Simulation summary

Within a mean-field microkinetic model on r2SCAN+rVV10//rev-vdW-DF2 (worse than guessing on published processes), thermal ALD of CuAl on Al/Cu-terminated η2-CuAl(001) (axes b < c < a) from [Cu(Me-amd)]2, then AlCl3, then H2 (doses: 10 Pa for 2 s then 100 Pa for 10 s then 100 Pa for 10 s, with 5 s purges, Me-amd: N,N'-dimethylacetamidinate) (remark: this model missed its lab check; growth from the precursor alone may be false; the precursor already loosens a ligand as it lands; the model has no sink for the precursor's carbon, so any that stays limits growth; saturation is unsure, as dense layers rebuild the surface; no growth of CuAl, with solid C favoured; that may be false, as this functional puts deposition too far uphill) is found to have a net number of Al atoms deposited per unit area per cycle at 200 °C of 0.00 atoms/nm² and a net number of Cu atoms deposited per unit area per cycle at 200 °C of 0.055 atoms/nm².

thermal ALD of NiAl on Al-terminated NiAl(100) from Ni(Me-amd)2, then AlH3(N(CH3)3) (doses: 10 Pa for 2 s then 100 Pa for 10 s, with 5 s purges, Me-amd: N,N'-dimethylacetamidinate) was studied in a mean-field microkinetic model on RPBE//rev-vdW-DF2 (worse than guessing on published processes) (remark: this model missed its lab check; growth from the precursor alone may be false; the precursor already loosens a ligand as it lands; the model has no sink for the precursor's carbon, so any that stays limits growth; saturation is unsure, as dense layers rebuild the surface; unlimited, CVD-like growth from an endless supply of gas, off the film's composition, with solid C favoured; the co-reactant alone keeps depositing its own metal), where its net number of Al atoms deposited per unit area per cycle at 200 °C equals 1.5 atoms/nm², its net number of Ni atoms deposited per unit area per cycle at 200 °C equals 1300 atoms/nm², its net number of Al atoms deposited per unit area per cycle at 300 °C equals 0.00 atoms/nm² and its net number of Ni atoms deposited per unit area per cycle at 300 °C equals 100000 atoms/nm².